Within HSE, Cu2Sn2As3Sb (C2) is found to have a N(E) within ~0.4 eV of EF of 0.351 states/eV per atom.
A neutral F interstitial in W2Re2SSe7 (P1) (24-atom cell) was studied in r²SCAN, where its N(E) within ~0.4 eV of EF equals 0.298 states/eV per atom.
The point defect Ge_Si in Hf2Cr3Si (P63/mmc) (Ge doping level: 25%) was studied in GGA-PBEsol, where its N(E) within ~0.4 eV of EF equals 0.904 states/eV per atom.
Within r²SCAN+SOC, YNb2Al4 (I4/mmm) is found to have a N(E) within ~0.4 eV of EF of 0.552 states/eV per atom.
Within r²SCAN+SOC, TaZn2Al5 (C2/m) is found to have a N(E) within ~0.4 eV of EF of 0.342 states/eV per atom.
The point defect Sb_Sn (site 4 of 5) in Sn7Ge2Si7 (P2) (sublattice concentration 1/14) was studied in LDA, where its N(E) within ~0.4 eV of EF equals 0.179 states/eV per atom.
Ta substituting for Cu in theta-Al2Cu (I4/mcm) (25% Ta) was studied in WC, where its N(E) within ~0.4 eV of EF equals 0.404 states/eV per atom.
A neutral Ir-on-Si antisite (site 2 of 2) in SrCaIr2Si2 (P4mm) (24-atom cell) was studied in LDA, where its N(E) within ~0.4 eV of EF equals 0.511 states/eV per atom.
Within GGA-PBEsol, CuZr2Sb3 (P-4m2) is found to have a N(E) within ~0.4 eV of EF of 0.563 states/eV per atom.
The point defect Ni_Rh (site 2 of 2) in VRh6Al (P4/mmm) (sublattice concentration 1/24) was studied in AM05, where its N(E) within ~0.4 eV of EF equals 0.860 states/eV per atom.
ScHf6N8 (Fm-3m) was studied in GGA-PBEsol (remark: doubtful), where its N(E) within ~0.4 eV of EF equals 0.171 states/eV per atom.
A neutral Zn-on-Ni antisite (11-fold site) in ZrNi5Zn7 (C2) (26-atom cell) was studied in r²SCAN, where its N(E) within ~0.4 eV of EF equals 0.528 states/eV per atom.